Computed values

## cubic Laves phase HfMo2, DFT-r2SCAN optimised crystal structure
PBEsol results
ballistic conductance per area (across the (001) plane): 0.629 ×10¹⁵ S/m²
ballistic conductance per area (across the (110) plane): 0.636 ×10¹⁵ S/m²
ballistic conductance per area (across the (111) plane): 0.620 ×10¹⁵ S/m²

## a-In–Ga–Zn–O with cation ratio In:Ga:Zn = 2:2:1, O atom (bonded to 1 In, 1 Ga and 1 Zn; 3.50 Å from the defect) at interstitial H (charge -1; as a hydroxyl; nearest metals Ga at 2.4 Å, Zn at 2.6 Å, Zn at 2.6 Å, In at 2.8 Å and Ga at 2.9 Å)
r²SCAN results
remark: not checked against measurements; a learned potential made the glass; it may ionize in a larger cell; metals trap two of the electrons, and in HSE06 such forms are almost never as stable as charge +1; without the cell's charged background, about 0.2 eV higher per unit of positive charge; with the core hole its sign may differ
initial-state O 1s binding-energy shift (relative to its element's mean in the defect-free film): -0.59 eV
initial-state O 1s binding-energy shift (relative to the same atom without the defect): 0.01 eV

## splitting of adsorbed MoOI4 into adsorbed MoOI3 and one iodine adatom on the silicon-terminated (10-11) plane of hexagonal MoSi2
rev-vdW-DF2 results
remark: this method puts whole depositions too far uphill; the surface itself rearranges
reaction energy (each species adsorbed separately): -1.06 eV

## hexagonal Hf6PtAl2 [P-62m], DFT-r2SCAN optimised crystal structure
PBEsol + Boltzmann transport with a constant mean free path results
remark: the same calculation in r2SCAN missed its lab check; so anisotropic that a polycrystal's value can lie far from the mean
ordinary weak-field Hall coefficient at 295 K (negative if electron-like) (field along a): -2.17 ×10⁻¹⁰ m³/C
ordinary weak-field Hall coefficient at 295 K (negative if electron-like) (field along c): 14.5 ×10⁻¹⁰ m³/C
ordinary weak-field Hall coefficient at 295 K (negative if electron-like) (averaged over directions): 3.40 ×10⁻¹⁰ m³/C